First-principles data

We ran PW6B95-D3(BJ)//ωB97X-D3(BJ) on the gas-phase proton-transfer reaction SiF4 + HBr → SiBrF3 + HF and found that its enthalpy change from reactants to products at 298 K is 64.4 kJ/mol.
When a single Fe adatom at a triangular-microfacet step edge (B step) on the (111) face of Ir is calculated with r²SCAN+rVV10, the closest Ir contact distance at the base of the step is 2.44 Å, the net Bader charge at the bottom of the step is 0.73 e and the absolute Hirshfeld spin moment at the foot of the step is 3.50 Bohr magnetons.
When the band of the bend of CH bonded to two C and Ru (mixed with the C-C stretch of CH bonded to two C and Ru; umbrella of CH3 bonded to C; the highest in wavenumber of 5 such; 2 modes per cell) at the reacting site after the step O-H* + Ru(EtCp)2 → O-Ru(EtCp)* + EtCpH on hydroxylated α-Al2O3(0001), with 15.3 bridging OH per nm² (1.4 nm² cell) is calculated with r²SCAN+rVV10 (remark: the product may have lower forms), the proportion of the band due to the named motion is 37 %.
When Co diffusing interstitially in IrO2 (space group No. 136) is calculated with PBEsol on r²SCAN geometries (remark: not checked against measurements), the diffusion barrier along [001] is 0.42 eV, the migration barrier in all three dimensions is 2.47 eV and the solution energy at the highest saddle point, relative to bulk Co is 3.18 eV.
We ran LAK on r²SCAN geometries on an O atom (bonded to 2 Ga and 2 Zn at 1.86 to 2.16 Å) in amorphous 1:3:6 indium-gallium-zinc oxide (defect-free, quenched sample 5) (remark: such values missed their lab check; a learned potential made the glass) and found that its ¹⁷O quadrupolar coupling constant C_Q is 4.13 MHz.
We ran RPBE//r²SCAN+rVV10 on the reaction ZnEt* → Zn* + Et* (further dissociation; following ZnEt2 → ZnEt* + Et*; the grafted Zn is bonded to three Al of the surface) on clean (111) surface of Al (1.10 nm² cell) (remark: not checked against measurements) and found that its reaction energy, E(products) − E(reactants) is 0.41 eV and its ΔE to the best-site product found is 0.03 eV.
We ran r²SCAN ΔSCF on r²SCAN+rVV10 geometries on a surface Cu atom (bonded to H and O; 0.8 Å below the adsorbate-free surface's top heavy atom) beside reacted trisilylamine (split into H8NSi3 (on Cu and O) and H (on Cu)) on bare, unpassivated (111) Cu2O (coverage 0.81 per nm²) (remark: its lab check passed, but had no case like this; another termination may be more stable; the surface is metastable, as it has a lower form; other products may be lower; less sure for a transition metal in a compound) and found that its EB(Cu 2p3/2) − EB(substrate Cu 2p3/2) is 0.12 eV, its Cu 2p3/2 CLS in the initial-state approximation, relative to the substrate peak is -0.65 eV and its screening component of the substrate-referenced copper 2p3/2 binding-energy shift is 0.77 eV.
We ran DD-PBE0 on HSE06 geometries on S_C-C_i in 4H-SiC (4H polytype, charge +1, spin 1/2, on the hexagonal site of C, about C1 symmetry, nucleus: C with 1 C at 1.42 Å and 3 Si at 1.81 to 1.87 Å, 1.42 Å from the atom with the most spin) and found that its carbon-13 contact hyperfine coupling is -6.79 MHz, its dipolar ¹³C hyperfine coupling constant T (A∥ = a_iso + 2T) is 8.52 MHz and its spin density integrated over the atom's Voronoi cell is 0.089 electrons.
We ran r²SCAN+rVV10 on a C atom (in C2H5Zn; bonded to 3 H and C) of the adsorbed product of the step N-H* + ZnEt2 → N-ZnEt* + C2H6 on AlN(10-10) with one NH2 adsorbed at each top-layer Al site and one H at each top-layer N site (coverage 1.08 per nm²) (remark: the product may have lower forms) and found that its minimum C–H bond length is 1.09 Å, its C-H bond length (max) is 1.10 Å, its carbon–carbon bond length is 1.53 Å and its height h above the top non-H atom of the adsorbate-free slab is 2.9 Å.
When F_O-W_In in InGaZnO4 (space group No. 10) (with its cations ordered, on the In site with 6 O neighbours at a mean 2.19 Å and the O site with 1 Ga + 3 In neighbours at a mean 2.15 Å, net spin 1 μB at charge +3 and 2 μB at charge +2) is calculated with DFT-r2SCAN (remark: the pair isn't bound at some charges; from an extrapolated curve; such values missed their lab check), the E(q = +2, Req of q = +3) − E(q = +2, Req of q = +2) is 0.87 eV and the Huang–Rhys factor in charge state +2, starting from the geometry of charge state +3 is 32.
When the reaction SbCl3(g) → SbCl2* + Cl* (dissociative adsorption) at two bonded surface atoms (bare Ge and bare Ge) on otherwise H-covered Ge(110) (1.36 nm² cell) is calculated with RPBE//r²SCAN+rVV10 (remark: not checked against measurements), the adsorption energy prior to reaction, negative for binding is 0.29 eV and the reaction energy relative to the separated reactants is -0.78 eV.
When an O atom (bonded to 3 In; 2.76 Å from the defect) (the lower in coupling of 2 such) at an O vacancy holding one H (charge +1; as H on metal; the missing O was bonded to 2 In and 1 Ga; nearest metals Ga at 1.9 Å, In at 2.1 Å, In at 2.2 Å, In at 3.4 Å and In at 3.6 Å) in amorphous indium-gallium oxide (2:1 In:Ga) is calculated with HSE06 on r²SCAN geometries (remark: such values missed their lab check; a learned potential made the glass), the ¹⁷O quadrupolar coupling constant C_Q is 2.72 MHz.
When chd adsorbed on Ru(0001) precovered with 1.3 cod per nm² (1.59 nm² cell, chd: 1,3-cyclohexadiene, cod: 1,5-cyclooctadiene) is calculated with rev-vdW-DF2 (remark: an adsorbed state may be short-lived), the net atoms-in-molecules (AIM) charge of the adsorbate is -0.43 e, the adsorption-induced work function change is -0.32 eV and the highest unscaled harmonic adsorbate frequency ω_max is 3034 1/cm.
When the reaction HBr(g) → HBr(surface, split or whole) on SrO-terminated tetragonal SrTiO3(001), initially clean, with 9.9 HBr nm⁻² adsorbed (1.21 nm² cell) is calculated with RPA@PBEsol//r²SCAN+rVV10 (remark: not checked against measurements; a lower structure may exist; a rebuilt layer, which a real surface needn't reach), the integral reaction energy at this coverage, averaged from zero coverage is -1.70 eV.
We ran DFT (LDA) on (Li, P)-codoped AlN in the rocksalt structure (12.5% and 12.5% of cation sites, respectively) (stress-free, one quasi-random Al36Li6P6N48 cell) (remark: the same calculation in r2SCAN+rVV10 missed its lab check) and found that its total energy relative to the wurtzite structure is 91.9 meV per formula unit.
We ran DFT (LDA) on Sc:HfO2 in the antipolar Pbca phase, 12.5 cation% Sc, with compensating V_O on 3.12% of O sites (clamped to the polar phase's (111) plane at -2% biaxial strain, in its own lowest orientation, one quasi-random Hf28Sc4O62 cell) (remark: not checked against measurements) and found that its ΔE relative to the polar Pca2_1 film is -12.1 meV per formula unit.